Calculated properties

When As substituting for Ge (next to 2 Ge and 2 Sn) in SnGe4C (I-4m2) (1 in 20) is calculated with r2SCAN-L, the density of states within about 0.4 eV of the Fermi level is 0.172 states/eV per atom.
We ran HSE12s on SrW4O12 (Im-3m) and found that its density of states within about 0.4 eV of the Fermi level is 0.126 states/eV per atom.
We ran PBEsol on RhPt2Pd8 (C2/m) and found that its density of states within about 0.4 eV of the Fermi level is 1.657 states/eV per atom.
We ran OFR2 on a neutral Sn vacancy (next to 4 Si) in CSi9Sn2 (P3m1) (36-atom simulation cell) and found that its density of states within about 0.4 eV of the Fermi level is 0.169 states/eV per atom.
When a Bi dopant on a vanadium site in 211 MAX phase vanadium aluminum carbide (1 out of 16) is calculated with vdW-DF, the density of states within about 0.4 eV of the Fermi level is 0.614 states/eV per atom.
When a neutral Y-on-Fe antisite defect in CFe2Si2Y2 (C2/m) (28-atom simulation cell) is calculated with HSE06, the density of states within about 0.4 eV of the Fermi level is 0.333 states/eV per atom.
When La6Ni4N6SbP3 (Amm2) is calculated with r2SCAN, the density of states within about 0.4 eV of the Fermi level is 0.320 states/eV per atom and the energy of mixing from La3Ni2N3P2 and La3Ni2N3Sb2 in the I4/mmm structure is 12.07 meV/atom.
When a neutral Al vacancy in AlC4Zr6 (P2_1/m) (44-atom simulation cell) is calculated with mBEEF, the density of states within about 0.4 eV of the Fermi level is 0.396 states/eV per atom.